transition-state theory on rev-vdW-DF2//r²SCAN+rVV10 gives the reaction HfCp(NMe2)3 → C11H22HfN3* + H* (by C-H scission; HfCp(NMe2)3 = (cyclopentadienyl)tris(dimethylamido)hafnium) at a full inhibitor layer of ethanol (bound by EtOH → C2H5O* + ½ H2; 6.7 per nm²) on W (110), bare (1.48 nm² supercell, gas pressure 10 Pa) (remark: not checked against measurements; an unconfirmed saddle; with estimated vibrations) an Arrhenius activation energy at 250 °C, relative to the adsorbed state of 2.38 eV, a log10 of the forward rate constant from the adsorbed state (s⁻¹) at 250 °C of -14.8 and a log10 of the reactive sticking coefficient at 250 °C of -28.6.
B3LYP-D4/C-PCM predicts that the fourth transition state in the aqueous cleavage of the Sn-O bond of Sn(CH3)(OH)2-OSn(OH)2CH3 (a cluster model of a tin-oxo resist) by HF2⁻ with NH4⁺ (3 further explicit waters, etchant at 1 mol/L, its parts already together, a path on which the metal first binds the new group; at this point: Sn-O breaks) has a Sn-O bond distance (bond to the leaving group) of 3.284 Å and an imaginary frequency magnitude of 49 cm^-1.